decomposition of surface-bound N<sub>2</sub>H<sub>4</sub> to 2 surface-bound NH<sub>2</sub> fragments on the Rh(111) facet; harmonic transition-state theory on rev-vdW-DF2 (remark: this method missed its lab check on barriers); log10 of the forward rate constant in s⁻¹ at 200 °C 9.8; log10 of the forward rate constant in s⁻¹ at 300 °C 10.4; log10 of the forward rate constant in s⁻¹ at 400 °C 10.8; log10 of the reverse rate coefficient in s⁻¹ per surface site at 300 °C, for unit coverages of the reacting species -1.4; reactive sticking coefficient at 300 °C (log10) 0.0
protonolysis reaction ScBr3(g) + HCOOH(g) → Sc(HCOO)Br2(g) + HBr(g); transition-state theory with Eckart tunneling on PW6B95-D3(BJ)//ωB97X-D3(BJ) (remark: the same calculation in ωB97M-V missed its lab check on rates; in ωB97M-V at 300 °C it's limited by collisions, so only an upper bound; overstated, as the saddle lies below the reactants); base-10 logarithm of the limiting high-pressure rate constant k∞ in cm³ molecule⁻¹ s⁻¹ at 100 °C -9.5; base-10 logarithm of the limiting high-pressure rate constant k∞ in cm³ molecule⁻¹ s⁻¹ at 200 °C -9.4; base-10 logarithm of the limiting high-pressure rate constant k∞ in cm³ molecule⁻¹ s⁻¹ at 300 °C -9.6; base-10 logarithm of the limiting high-pressure rate constant k∞ in cm³ molecule⁻¹ s⁻¹ at 400 °C -10.0
single F-for-Ni substitution (site depth 0.7 Å) in Ni-terminated δ-Ni2Si(100), axes b < a < c, F relaxes off the site; BEEF-vdW on rescaled rev-vdW-DF2 geometries (remark: the same calculation in rev-vdW-DF2 missed its lab check on pure metals; the clean slab may be magnetic); substitution energy with F referenced to HF(g) − ½ H2(g) and Ni to ferromagnetic bulk Ni -0.34 eV
amorphous In-Ga-Zn oxide (In:Ga:Zn = 2:1:1), O atom (bonded to 3 In; 3.71 Å from the defect) at interstitial H (charge +1; as a hydroxyl; nearest metals Ga at 2.5 Å, Zn at 2.6 Å, In at 2.7 Å, Zn at 2.8 Å and In at 3.0 Å); DFT (r2SCAN) (remark: such values missed their lab check; a learned potential made the glass; includes a lasting rearrangement of the glass); ¹⁷O quadrupole coupling C_Q (eQV_zz/h) 4.30 MHz; EFG asymmetry parameter η 0.23
the asymmetric 48.9° grain boundary (1 -4 0)/(-10 -2 7) (Σ51) in bcc W; DFT (r2SCAN); radius of the largest empty sphere, measured to the nearest nucleus 2.22 Å
amorphous InGaZnO4 generated with a cooling rate of 270 K/ps, O atom (bonded to 1 In, 1 Ga and 1 Zn; 1.74 Å from the defect) at interstitial H (charge +1; as a hydroxyl; nearest metals Ga at 2.3 Å, Ga at 2.7 Å, Zn at 2.7 Å, In at 2.8 Å and Zn at 3.0 Å); LAK on r2SCAN geometries (remark: such values missed their lab check; a learned potential made the glass); ¹⁷O quadrupole coupling C_Q (eQV_zz/h) -3.73 MHz
amorphous InGaZnO_x (In/Ga/Zn molar ratio 1/1/2), Zn atom (bonded to 4 O; 3.90 Å from the defect) at an O vacancy (charge 0; the missing O was bonded to 1 Ga and 3 Zn; nearest metals Ga at 1.4 Å, Zn at 1.7 Å, Zn at 2.0 Å, Zn at 2.2 Å and In at 2.9 Å); DFT (r2SCAN) (remark: not checked against measurements; a learned potential made the glass; with the core hole its sign may differ); initial-state chemical shift of the Zn 1s binding energy from its mean in the defect-free film 0.06 eV; initial-state chemical shift of the Zn 1s XPS binding energy from the same atom's defect-free value -0.06 eV
alpha-Al2O3 (R-3c), vacancy of O next to interstitial H, charge -3, C1 symmetry, local vibrational mode: the 2nd highest of 3; RPBE at r2SCAN's lattice; wave number within the harmonic approximation 1520 cm-1
otherwise clean Si0.25Ge0.75(001)-2×1, reaction Cl* + H* → HCl(g) (recombinative desorption) at the two atoms of one dimer (Si-Cl and Si-H), 2.51 nm² cell; RPBE//r2SCAN+rVV10 (remark: not checked against measurements; one random arrangement of the alloy); E_rxn to fully separated products 2.24 eV
electron-attachment-induced fragmentation of vapor-phase LaOCl into LaCl⁻ and neutral O; ωB97M-V//ωB97X-D3(BJ) (remark: not checked against measurements); thermochemical onset at 0 K 6.72 eV
Al(CH3)3* + Ti(CH3)Cl3* ⟶ Al(CH3)3Cl* + Ti(CH3)Cl2* step at the Al-terminated γ-TiAl (110) slab; harmonic transition-state theory on RPBE//rev-vdW-DF2 (remark: close to its periodic image, so may depend on the cell's size; only an estimate, as no saddle converged; further bonds break past the saddle); log10 of the forward rate constant in site⁻¹ s⁻¹ at 200 °C and unit coverages -5.6; log10 of the forward rate constant in site⁻¹ s⁻¹ at 300 °C and unit coverages -2.5; log10 of the forward rate constant in site⁻¹ s⁻¹ at 400 °C and unit coverages -0.3
nitrided SiO2 on Si0.75Ge0.25(110) strained to Si, O atom (bonded to 2 Si at 1.64 to 1.65 Å with an angle of 127°; 6.1 Å into the amorphous SiO2 from the interface) in a stack; r2SCAN ΔSCF on HSE06 geometries (remark: atoms' shifts narrowly missed their lab check; one small model of the interface); ΔBE(O 1s) vs. the amorphous SiO2 interior mean 0.04 eV
dissociation of adsorbed CHCC into adsorbed CH and C2 on the Si-terminated NiSi2(111) surface; optB88-vdW//rev-vdW-DF2 (remark: the same calculation in rev-vdW-DF2 missed its lab check; the surface itself rearranges; a much lower path may exist); activation energy (Ea) relative to the adsorbed reactant state 1.89 eV
clean (111)-oriented platinum surface, one impact of a neutral 4 eV Xe atom, incident at 45° from the normal, on a line that passes 0.88 Å from Pt at the top and 1.29 Å from Pt at the top, slab at 0 K, depths below the host's highest atom, negative above it; r2SCAN molecular dynamics (remark: one trajectory, not a mean); ΔE_pot(t = 401.2 fs) 0.72 eV
Pt5CdP (P4/mmm), r2SCAN structure; DFT (PBEsol); a-axis ρ₀λ figure of merit in the constant-mean-free-path approximation 15.5 ×10⁻¹⁶ Ω m²; c-axis ρ₀λ figure of merit in the constant-mean-free-path approximation 14.8 ×10⁻¹⁶ Ω m²; product of bulk resistivity and electron mean free path ρ0λ (constant λ, conductivity averaged over directions) 15.3 ×10⁻¹⁶ Ω m²
tetragonal (P42/nmc) phase of ZrO2 doped with In on 6.25% of cation sites, with 1.56% of the O sites vacant for charge compensation, clamped to the polar phase's (001) plane at -2% biaxial strain, in its own lowest orientation, one quasi-random Zr30In2O63 cell; r2SCAN+rVV10 (remark: not checked against measurements); tr(ε∞)/3 5.07
YCo2Si2 (I4/mmm); r2SCAN + SOC (remark: not checked against measurements); ballistic-limit conductance per cross-sectional area, current crossing the (001) plane 0.594 ×10¹⁵ S/m²; ballistic-limit conductance per cross-sectional area, current crossing the (100) plane 0.438 ×10¹⁵ S/m²; ballistic-limit conductance per cross-sectional area, current crossing the (110) plane 0.426 ×10¹⁵ S/m²; ballistic-limit conductance per cross-sectional area, current crossing the (101) plane 0.470 ×10¹⁵ S/m²; ballistic-limit conductance per cross-sectional area, current crossing the (111) plane 0.451 ×10¹⁵ S/m²; average Sharvin conductance per unit area over all plane orientations 0.502 ×10¹⁵ S/m²
Al-substituted 4H-SiC (P63mc, 2.78% of C atoms replaced, dopant density 1.3×10²¹ cm⁻³), periodic array of neutral dopants, site beside 4 Si (quasi-cubic), at the undoped r2SCAN lattice, site symmetry 3m, no spin-orbit coupling; HSE06 on r2SCAN geometries (remark: not checked against measurements; another form is close in energy, and other methods may prefer it); calculated mean energy of the lowest majority-spin impurity band in the gap (above the valence band edge) 0.61 eV; calculated bottom of the lowest majority-spin impurity band in the gap (above the valence band edge) 0.44 eV; calculated top of the lowest majority-spin impurity band in the gap (above the valence band edge) 1.19 eV; filling of the lowest majority-spin dopant-induced band inside the gap 100 %; share on Al of the lowest majority-spin impurity band in the gap 22 %; share on Al's neighbors of the lowest majority-spin impurity band in the gap 33 %
reaction Ru(Me-amd)2(CO)2(g) + 1/8 chd(g) → Ru(s) + 2 CH3NC(CH3)NCH2(g) + 2 CO(g) + 3/4 CH4(g), Me-amd: N,N'-dimethylacetamidinate, chd: 1,3-cyclohexadiene; r2SCAN+rVV10//rev-vdW-DF2 (remark: this method missed its lab check, putting depositions too far uphill); electronic energy change of the reaction, ΔE 4.13 eV; reaction free energy at 200 °C with each gas at 1 bar 1.22 eV; reaction free energy at 300 °C with each gas at 1 bar 0.68 eV; reaction free energy at 400 °C with each gas at 1 bar 0.15 eV
glassy MgSiO3, reaction Si-O + H2O → Si-OH + H-O of one molecule with one Si-O bond, at one 1.62 Å bond picked as typical, with the attacked Si bonded to 4 O, and the leaving O to 1 Si and 2 Mg at angles of 98° and 130° to the bond; r2SCAN on r2SCAN+rVV10 geometries (remark: barely checked against measurements; a learned potential made the glass; other bonds change too; probably about 0.2 eV too low, to judge by coupled cluster on molecules; the search is unsure in glasses with a metal; the attacked bond doesn't fully break); energy of the transition state with respect to the separated reactants (free molecule and glass) 1.81 eV
amorphous InGaZnO_x (In/Ga/Zn molar ratio 2/2/1), 98 O atoms, defect-free, quenched sample 4; LAK on r2SCAN geometries (remark: such values missed their lab check; a learned potential made the glass); absolute oxygen-17 quadrupolar coupling C_Q averaged over all oxygen atoms 3.77 MHz; magnitude of the ¹⁷O quadrupole coupling constant C_Q averaged over the 61 atoms with 3 metal nearest neighbors 4.44 MHz; magnitude of the ¹⁷O quadrupole coupling constant C_Q averaged over the 37 atoms with 4 metal nearest neighbors 2.67 MHz
reaction MoO2(acac)2(g) + 6 SiH(CH3)3(g) → Mo(s) + 6 Si(CH3)3(OH)(g) + 5/2 CHCCCH(g) + 9/2 H2(g), acac: acetylacetonate; optB88-vdW//rev-vdW-DF2 (remark: this method missed its lab check, putting depositions too far uphill); electronic energy change of the reaction, ΔE 6.83 eV; reaction free energy at 200 °C with each gas at 1 bar 1.53 eV; reaction free energy at 300 °C with each gas at 1 bar 0.57 eV; reaction free energy at 400 °C with each gas at 1 bar -0.40 eV
a-SiO2 functionalized with OH at 4.1 groups/nm², Cl atom (bonded to Mo; one of 4 alike) of intact adsorbed MoOCl4, coverage 0.69 per nm²; PBEsol ΔSCF on r2SCAN+rVV10 geometries (remark: its lab check passed, but had no case like this; one small patch, and a learned potential made the glass; the surface is metastable, as it has a lower form); BE(Cl 2p3/2) relative to E_vac of the surface prior to adsorption (single-line experimental calibration) 204.76 eV
amorphous oxide of Ga and Zn in the atomic ratio 1:1, O atom (neighbours Ga at 1.87 Å (which has 4 O), Ga at 1.90 Å (5 O), Zn at 1.96 Å (4 O)), defect-free, quenched sample 2; DFT (r2SCAN) (remark: not checked against measurements; a learned potential made the glass); initial-state chemical shift of the O 1s binding energy from its mean in the defect-free film -0.48 eV
an O vacancy near the interface of amorphous Al2O3 on amorphous InGa3Zn2O8, 1.2 Å into the amorphous Al2O3 from interface 2, at a site bonded to 3 Al; hybrid DFT (HSE06) (remark: one site in one model; one charge is only metastable; a nearby site is lower; a lower state of another sort isn't counted; not converged with the cell's size; a lower structure may be missing; this method missed its lab check; includes rebonding); configuration coordinate displacement ΔQ for the +2/0 transition 14.6 amu^½ Å
H3PO4-assisted hydrolysis of the Ge–Si bond in the SiGe cluster model Ge(SiH3)(OH)2-SiH3 in aqueous solution, 3 further explicit waters, etchant at 1 mol/L, direct path with no adduct; LC-ωPBE-D3(BJ)/SMD//B3LYP-D4 (remark: this method missed its lab check; a lower path may exist; ωB97M-V's barriers for Ge and SiGe are far above those from measured etch rates); Δ‡G at 25 °C (greatest increase from the reactants or any preceding local minimum) 184.5 kJ mol⁻¹; log10 of the pseudo-first-order Eyring rate constant per bond in s⁻¹ at 25 °C and 1 mol/L etchant -19.5
m-HfO2, V_Hf, charge +1, spin 1/2, about C1 symmetry, nucleus: Hf with 7 O at 2.02 to 2.24 Å, 4.22 Å from the atom with the most spin; PBEsol on HSE06 geometries (remark: a lower, rearranged state exists; the state is in doubt; the isotropic part lacks core polarization); A_iso(¹⁷⁷Hf) 26.7 MHz; axial part (A∥ − A_iso)/2 of the ¹⁷⁷Hf hyperfine tensor 5.56 MHz
the gas-phase dissociation AlH2(iPr)⁺ → AlH(iPr)⁺ + H; ωB97M-V//ωB97X-D3(BJ) (remark: not checked against measurements); ΔE_diss(0 K) 1.56 eV
one Ga atom on a free-standing pristine MoSe2 monolayer with the trigonal prismatic 1H structure; rev-vdW-DF2 on r2SCAN+rVV10 geometries (remark: not checked against measurements); penetration barrier through the sheet from the landing site 3.41 eV
amorphous In-Ga-Zn oxide (In:Ga:Zn = 3:1:1), O atom (neighbours Zn at 2.09 Å (which has 4 O), In at 2.14 Å (4 O), In at 2.15 Å (6 O), In at 2.33 Å (5 O); 2.88 Å from the defect) at an O vacancy (charge +1; the missing O was bonded to 4 In; nearest metals In at 2.1 Å, In at 2.2 Å, In at 2.5 Å, In at 2.6 Å and In at 3.6 Å); LAK on r2SCAN geometries (remark: a learned potential made the glass; the structure isn't a minimum in HSE06; this form is never the stable one in HSE06); Ns↑ − Ns↓ in the atom's PAW sphere 0.004 electrons; p-projected spin density integrated over the atomic PAW sphere 0.060 electrons
Ca3Rh8B6 (Fmmm), r2SCAN structure, axes a < b < c; r2SCAN + SOC; mean Fermi velocity vF 4.75 ×10⁵ m/s
molecular O2 trapped interstitially in an amorphous In/Ga/Zn oxide, In:Ga:Zn = 3:2:1, at a site beside a void where it rests at charge 0 as a triplet O2 molecule, with O bonded to no metal, and O bonded to In at 2.58 Å; DD-PBE0 (remark: a learned potential made the glass; not checked against measurements, and a related check on crystals missed; one site in one model); transition level ε(0/-2) measured down from the CBM 0.84 eV; transition level ε(0/-1) measured down from the CBM 1.01 eV; transition level ε(-1/-2) measured down from the CBM 0.66 eV